Simulation summary

Formula, Space group, Functional, Calculated band gap [eV]
SiTe₂, "Ibam, #72", HSE06, 0.77